DFT results

Crystal, Space group, System, Theory, Bader charge of Hf (ground state) [e], Change in the Bader charge of Hf (from the perfect crystal) [e]
monoclinic HfO2, "P21/c, no. 14", "nearest-neighbor N_i–S_O pair, charge -3, on the O site with 3 Hf at 2.04 to 2.14 Å, atom: Hf with 5 O at 2.04 to 2.46 Å, 1 N at 2.06 Å and 1 S at 2.51 Å, 2.1 Å from the defect", r2SCAN, 2.48, -0.17